formula & case & method & remark & result \\
\hline
vacant Ga site holding 2 added H near the interface between amorphous HfO$_2$ and the amorphous InGa$_3$Zn$_2$O$_8$ beneath it & d$_{int}$ = 3.0 Å (in a-InGa$_3$Zn$_2$O$_8$, from interface #1) & TASK & one site in one model; a metastable level in HSE06; the glass itself may hold the carrier; includes a wider rearrangement of the stack; the same calculation in HSE06 missed its lab check & transition level above valence band of amorphous InGa3Zn2O8 (0/-1) 0.25 eV \\
an O vacancy with added H near the interface of amorphous Al2O3 on amorphous InGa3Zn2O8 & 5.2 Å into the amorphous Al2O3 from interface 1 & HISS & one site in one model; the passivant doesn't stay bonded at the defect; the same calculation in HSE06 missed its lab check & transition level above valence band of amorphous InGa3Zn2O8 (+3/+1) 3.10 eV \\